First-principles data

Crystal; Theory; Remark; Result
tetragonal TaAs (101)/hexagonal GaN (10-10), fit 2; r²SCAN+rVV10; this method failed a lab check: work of separation; work of separation W_sep 1.79 J/m^2
orthorhombic YAlO3 (100)/tetragonal HfO2 (100); r²SCAN+rVV10; -; "work of separation W_sep 2.26 J/m^2; shortest interatomic distance across the interface 2.13 Å; interface dipole barrier -0.577 eV"
cubic TiN (100)/tetragonal In (110); r²SCAN+rVV10; -; "work of separation W_sep 0.928 J/m^2; shortest interatomic distance across the interface 2.61 Å; contact potential -1.23 eV"
orthorhombic ZrGe2 (010)/cubic LiBr (100); r²SCAN+rVV10; this method failed a lab check: work of separation; work of separation W_sep 0.912 J/m^2
Fm-3m NaBr(100) on P4/nmm PrOBr(001); r²SCAN+rVV10; -; "work of separation W_sep 0.357 J/m^2; shortest interatomic distance across the interface 2.91 Å; interface dipole barrier -0.304 eV"
Mo (110) on top of Ti-terminated Ti3AlC2 (0001) (312 MAX structure); r²SCAN+rVV10; -; "work of separation W_sep 4.87 J/m^2; min(W_sep, 2γ_metal) 4.87 J/m^2; wetting angle θ 63.6 deg; interfacial distance 2.46 Å"
Fe (110) on top of VN (110) (rock salt structure); r²SCAN+rVV10; -; "work of separation W_sep 4.10 J/m^2; min(W_sep, 2γ_metal) 4.10 J/m^2; wetting angle θ 63.7 deg; interfacial distance 1.75 Å"
trigonal MgO2H2 (0001)/6H SiC (0001)B; r²SCAN+rVV10; -; "work of separation W_sep 1.18 J/m^2; shortest interatomic distance across the interface 1.76 Å; interface dipole barrier -4.48 eV"
Cmmm BiTi8O7(010) on Pnma PbCl2(001); r²SCAN+rVV10; this method failed a lab check: work of separation; work of separation W_sep 0.701 J/m^2
Fm-3m K2S(110) on F-43m BN(110); r²SCAN+rVV10; -; "work of separation W_sep 0.696 J/m^2; shortest interatomic distance across the interface 2.09 Å; interface dipole barrier -2.87 eV"
cubic CeO2 (111)/trigonal Nd2O2Se (0001); r²SCAN+rVV10; -; "work of separation W_sep 2.45 J/m^2; shortest interatomic distance across the interface 2.31 Å; interface dipole barrier 0.566 eV"
cubic KMgF3 (100)/tetragonal ZnSnP2 (100); r²SCAN+rVV10; -; "work of separation W_sep 0.256 J/m^2; shortest interatomic distance across the interface 2.80 Å; interface dipole barrier 0.641 eV"